{"formula": "the product complex of the gas-phase ligand exchange RhCl(CO)2 + BBr3 → RhBr(CO)2 + BBr2Cl", "case": "singlet", "xc": "ωB97X-D3(BJ)", "B-Cl distance (bond that the reaction forms) [Å]": 1.78, "B-Cl Mayer bond order (bond that the reaction forms)": 1.28}